{"formula": "Si3N4/Al0.25Ga0.75N (polar faces)", "case": "N atom (bonded to 1 H at 1.01 Å and 3 Ga at 1.95 to 1.96 Å; bonded to the added H; 4.0 Å into the Al0.25Ga0.75N from the interface at the metal face (0001) of Al0.25Ga0.75N) at interstitial H (charge +1; 3.9 Å into the Al0.25Ga0.75N from the interface at the metal face (0001) of Al0.25Ga0.75N) in a stack", "xc": "hybrid DFT (HSE06)", "remark": "one small model of the interface", "intrinsic-atomic-orbital (IAO) charge of N (ground state) [e]": -0.80}